| Crystal | Space group | Functional | Result |
|---|---|---|---|
| Nb₂VC₃ | P-3m1, No. 164 | revTPSS | DOS near E_F (about ±0.2 eV) 0.424 states/eV per atom |
| Mg₂PbGeAs₄ | I-4, No. 82 | MACE-MPA-0 (machine-learned potential) | elastic constant C44 17.08 GPa; Poisson's ratio (Voigt–Reuss–Hill average) 0.374; polycrystalline longitudinal elastic wave velocity v_l 3.702 km s⁻¹; aggregate shear-wave velocity V_S 1.658 km s⁻¹; Debye temperature from elastic wave velocities 183.4 K |
| CsIO3 | R3m | DFT (PBEsol) | average electronic part of the relative permittivity 3.699; long-wavelength refractive index n_∞ averaged over polarisation directions 1.923; refractive index difference n_e − n_o -0.134 |
| NaAuF6 | R-3 | BEEF-vdW | lowest optical phonon frequency at Γ (imaginary shown as negative) -76.26 1/cm |